Calculated properties

WMo3N4 (C2/m), +2% uniaxial strain along [001] | r2SCAN+rVV10 | density of states within about 0.2 eV of the Fermi energy: 0.403 states/eV per atom
NiAs-type scandium monotelluride, [1-100]–[11-20] shear strain: +1.5% | r2SCAN | density of states within about 0.2 eV of the Fermi energy: 0.778 states/eV per atom | energy relative to the unstrained structure: 0.579 meV atom⁻¹ | shear component of the stress tensor: 0.466 GPa